With HSE06 ΔSCF, we obtain for an Al atom (bonded to 3 N at 1.88 to 1.90 Å; 1.9 Å from the defect's centre; 3.6 Å into the Al0.25Ga0.75N from the interface at the N face (000-1) of GaN) at an N vacancy (charge 0; spin moment 1 μB; 4.1 Å into the Al0.25Ga0.75N from the interface at the N face (000-1) of GaN) in a stack of coherently strained Al$_{0.25}$Ga$_{0.75}$N on GaN(0001) (remark: atoms' shifts narrowly missed their lab check; one small model of the interface; the alloy is an ordered stand-in; the mean of any spin-split line; includes a move of the unpaired electrons, which photoemission may not show; the frozen core made Al's shifts 12% off in test molecules) an Al 2p core-level shift relative to the same atom in the defect-free structure of 0.02 eV.
With r2SCAN ΔSCF, we obtain for an Al atom (bonded to 4 O at 1.75 to 1.88 Å and 1 H at 1.80 Å; bonded to the added H; 2.8 Å into the amorphous Al2O3 from the electrode's outer plane) at H on O's site (1.5 Å into the amorphous Al2O3 from the electrode's outer plane) in a stack of W(110)/a-Al$_{2}$O$_{3}$/W(110) stack with 6.2 extra O atoms per nm² (remark: atoms' shifts narrowly missed their lab check; one small model of the interface; the stack has a lower, rebuilt form; includes a wider rearrangement of the stack; atoms move off their sites; the frozen core made Al's shifts 12% off in test molecules) an Al 2p core-level shift relative to the same atom in the defect-free structure of -0.25 eV.
Calculations on an Al atom (bonded to 4 O at 1.71 to 1.81 Å; 1.9 Å from the defect's centre; 1.9 Å into the amorphous Al2O3 from the interface) at an O vacancy (charge +2; at the interface) in a stack of Al2O3 on cation-terminated In0.5Ga0.5As(001) with HSE06 ΔSCF (remark: atoms' shifts narrowly missed their lab check; one small model of the interface; the alloy is an ordered stand-in; the frozen core made Al's shifts 12% off in test molecules) yield an Al 2p CLS vs. mean BE inside defect-free a-Al$_{2}$O$_{3}$ of 0.30 eV.
With r2SCAN ΔSCF on HSE06 geometries, we obtain for an Al atom (bonded to 1 H at 1.62 Å and 4 O at 1.86 to 1.91 Å; bonded to the added H; 4.3 Å into the amorphous Al2O3 from the interface at the Ga face (0001) of GaN) at interstitial H (charge -1; 5.2 Å into the amorphous Al2O3 from the interface at the Ga face (0001) of GaN) in a stack of Al2O3 on GaN(0001) (remark: atoms' shifts narrowly missed their lab check; one small model of the interface; the glass has partly ordered; atoms move off their sites; the frozen core made Al's shifts 12% off in test molecules) an Al 2p core-level shift relative to the same atom in the defect-free structure of -1.04 eV.
With HSE06 ΔSCF on r2SCAN geometries, we obtain for Al on Y's site next to Si on Y's site in cubic Y2O3 [Ia-3] (charge +1, on the Y site with 6 O at 2.28 Å and the Y site with 6 O at 2.25 to 2.33 Å, atom: Al with 5 O at 1.84 to 2.07 Å, part of the defect) (remark: such values missed their lab check, which had only other elements) an Al 2p binding energy minus that of aluminum substituting for yttrium in charge state 0 of 0.15 eV.
With r2SCAN ΔSCF on HSE06 geometries, we obtain for an Al atom (bonded to 4 O at 1.70 to 1.83 Å; 2.5 Å from the defect's centre; 4.5 Å into the amorphous Al2O3 from the interface at the Ga face (0001) of Al0.25Ga0.75N) at interstitial H (charge -1; 3.4 Å into the amorphous Al2O3 from the interface at the Ga face (0001) of Al0.25Ga0.75N) in a stack of Al$_{2}$O$_{3}$/Al$_{0.25}$Ga$_{0.75}$N(0001) interface (remark: atoms' shifts narrowly missed their lab check; one small model of the interface; the glass has partly ordered; the frozen core made Al's shifts 12% off in test molecules; includes this model's interface dipole) a shift in the aluminum 2p core-electron binding energy from its mean inside the pristine Al$_{0.25}$Ga$_{0.75}$N of 0.47 eV.
Calculations on an Al atom (bonded to 4 O at 1.74 to 1.83 Å; 2.7 Å from the defect's centre; 2.7 Å into the amorphous Al2O3 from the interface) at an O vacancy with added 2 H (charge +4; 0.4 Å into the amorphous Al2O3 from the interface) in a stack of Al$_{2}$O$_{3}$ on InGa$_{3}$Zn$_{2}$O$_{8}$ (both amorphous) with PBEsol ΔSCF on HSE06 geometries (remark: atoms' shifts narrowly missed their lab check; one small model of the interface; includes a wider rearrangement of the stack; an unsure alignment; the passivant doesn't stay bonded at the defect; the frozen core made Al's shifts 12% off in test molecules) yield an Al 2p core-level shift relative to the same atom in the defect-free structure of 1.50 eV, an initial-state term of ΔE$_{B}$(Al 2p) relative to the same atom in the defect-free model of 1.48 eV and a contribution of final-state screening to the aluminum 2p XPS shift compared with the same atom without the defect of 0.02 eV.